Q: What does LDA on r2SCAN+rVV10 geometries give for a free-standing (100) film of 3 cation layers cut from polar orthorhombic (Pca21) HfO2 (polar axis c, bare) (remark: not checked against measurements)?
A: The E_rel of the parent crystal (reference: bulk monoclinic P21/c) is 48.6 meV per cation.